Computed values

Compound, Space group, System, Functional, Remark, Work function Φ [eV]
Nb-W-Mo compound Nb3WMo2, "Cmmm, #65", "(1 0 0) facet, 4.5 Å film", HSEsol, "doubtful: the cells may differ in a second way, such as a distortion that only some of them made, so their differences needn't come from the stated change", 4.49
SrPdIn, P-62m, "(10-10) surface, 13.0 Å film", GGA-PBEsol, -, 2.63
Au3SnBi3, R-3, "(10-11) surface, 13.6 Å film", HSE12s, -, 4.10
Ti-Ni-Zn compound Ti2NiZn5, "I4/mmm, #139", "(1 0 0) facet, 9.6 Å film", GGA-PBEsol, -, 4.16
Ca3YHf2As6 (calcium yttrium hafnium arsenide), "C2/m, #12", "(0 1 0) facet, 11.9 Å film", r2SCAN meta-GGA, -, 4.66
Pt3Si, Pnma, "(001) surface, 8.3 Å film", HSE06 hybrid DFT, -, 5.03
ordered CuS0.5Te0.5(1 1 0) surface, "I-42d, #122", 3.9 Å film, r2SCAN meta-GGA, -, 5.62
W2B3, Imm2, "(100) surface, 7.6 Å film", r2SCAN meta-GGA, -, 5.10
La-Pt-Ga compound LaPtGa3, "I4mm, #107", "(1 0 0) facet, 8.7 Å film", r2SCAN meta-GGA, -, 3.99
Ti6Bi2P, P-62m, "(10-10) surface, 12.5 Å film", AM05, -, 3.52
Sc-Zn-Sn compound Sc6Zn5Sn, "Cmmm, #65", "(0 1 0) facet, 21.3 Å film", HSEsol, -, 3.86
CeRuAsO, P4/nmm, "(101) surface, 7.2 Å film", r2SCAN meta-GGA, doubtful: the cell isn't fully relaxed, 2.99
SrPdSb, I41md, "(100) surface, 11.2 Å film", TASK, -, 2.94
Zr-Fe-Cu compound Zr3FeCu, "C2/m, #12", "(1 1 0) facet, 9.1 Å film", MS-B86bl, -, 3.09
Y-Sc compound Y3Sc7, "C2/m, #12", "(1 0 0) facet, 8.3 Å film", SG4, -, 3.04
ScRuNiSi2 (scandium ruthenium nickel silicide), "I-4m2, #119", "(1 0 0) facet, 5.8 Å film", HSE12s, -, 4.54